First-principles data

PBEsol predicts that Al<sub>3</sub>As<sub>2</sub>Sb [I-4m2] has a unit-cell parameter a of 4.133 Å, a unit-cell edge length c of 17.52 Å, a density of 3.913 g/cc, a mean nearest-neighbour (NN) spacing of 2.508 Å and a mean nearest-neighbour (NN) distance of arsenic for a coordination number of 4 of 2.486 Å. HSE06 predicts that a (11-20) film of InAlN2 (about 8 Å thick (on the ordered crystal's own axes), with Sc for the outermost In) has an E<sub>vac</sub> − E<sub>CBM</sub> of 2.24 eV. PET-OMat-S (machine-learned potential) predicts that Ge<sub>2</sub>Bi<sub>2</sub>Te<sub>5</sub> [Cm] has a volume per atom of 34.2 Å^3/atom. PBEsol gives the neutral Te self-interstitial (Te<sub>i</sub>) in GeSb<sub>2</sub>Te<sub>4</sub> [R3m] (calculated in a cell of 28 atoms) a calculated HOMO-LUMO energy gap ΔE<sub>HL</sub> of 0.000 eV.